crystal	symmetry	method	remark	result	expt.
MgScAu2	Fm-3m	HSE12	-	near-Fermi-level density of states (DOS, window half-width ≈ 0.2 eV) 0.395 states/eV per atom; Fermi velocity averaged over the Fermi surface 9.380 10⁵ m/s	-
Mg1 Ni2 Zr1	Amm2, #38	HSEsol+SOC	-	near-Fermi-level density of states (DOS, window half-width ≈ 0.2 eV) 0.557 states/eV per atom	-
Ta1 W7	P4/mmm, #123	MS2	doubtful	near-Fermi-level density of states (DOS, window half-width ≈ 0.2 eV) 0.362 states/eV per atom	-
As2 La1 Ni2	P-3m1, #164	AM05	-	near-Fermi-level density of states (DOS, window half-width ≈ 0.2 eV) 0.681 states/eV per atom	-
Ca3MgN	Pm-3m	PBEsol	-	near-Fermi-level density of states (DOS, window half-width ≈ 0.2 eV) 0.711 states/eV per atom; arithmetic mean of the Voigt and Reuss shear moduli 30.34 GPa; Young's modulus (Voigt–Reuss–Hill average) 74.40 GPa; C11 81.19 GPa; C12 27.27 GPa; C44 32.84 GPa	-
Au2 Mn1	I4/mmm, #139	r²SCAN+SOC	-	near-Fermi-level density of states (DOS, window half-width ≈ 0.2 eV) 0.315 states/eV per atom; highest spin magnetic moment among all atomic sites 4.103 Bohr magnetons; highest atom-resolved orbital moment mL in absolute value 0.011 Bohr magnetons	ordered moment 3 μB (CaC2 type, for Mn)
Al1 Nb3 Sn1 V3	R3, #146	r²SCAN+rVV10	-	near-Fermi-level density of states (DOS, window half-width ≈ 0.2 eV) 1.333 states/eV per atom	-
Al3 Cu1 Sc2	R-3m, #166	r2SCAN	-	near-Fermi-level density of states (DOS, window half-width ≈ 0.2 eV) 0.695 states/eV per atom; orientationally averaged unscreened plasma frequency 4.788 eV; Drude plasma frequency for light polarized in the basal plane 4.634 eV; Drude plasma energy ħω_p along the c axis 5.083 eV; ρ × λ (directional average) 11.02 10⁻¹⁶ Ω m²; ρλ perpendicular to the c-axis 11.98 10⁻¹⁶ Ω m²	-